formula	symmetry	system	theory	remark	E_surf [J/m^2]
lanthanum tantalate (LaTaO₄)	Cmc2₁	(010) facet, 15.0 Å thick	MACE-MPA-0+D3(BJ) (machine-learned potential)	-	0.99
L12 MnNi3	Pm-3m	(111) surface, 6.1 Å film	PET-OMat-S (machine-learned potential)	-	2.06
Ta₃Ge₄Si₂(001)	C2	20.0 Å thick	PBEsol	-	2.27
AlGa₃Ni₂La₂(100)	Cmmm	6.4 Å thick	PBE	-	1.19
HfTiGe2Si2	F222	(110) surface, 8.6 Å film	r2SCAN	-	1.93
AgW₂(11-20)	P-3m1	9.3 Å thick	SevenNet-l3i5 (machine-learned potential)	-	2.90
Ni₂CoSi₆(100)	Immm	5.7 Å thick	PBEsol	-	1.76
MgAgAs-type NiLuSb(110)	-	4.4 Å thick	MACE-MPA-0 (machine-learned potential)	-	1.14
ordered Hf₀.₅Ti₀.₅O₂(001)	C2/m	19.5 Å thick	PET-OMat-S (machine-learned potential)	-	1.14
AlIn₄N₂Sb₃(11-20)	R3m	8.3 Å thick	r2SCAN+D3(BJ)-ATM	doubtful: it includes the strain energy of another functional's geometry	0.29
PbSnSSe	R3m	(11-20) surface, 6.4 Å film	PBE	-	0.35
wurtzite AlN	P63mc	(11-20) surface, 4.7 Å film	PBE	-	2.31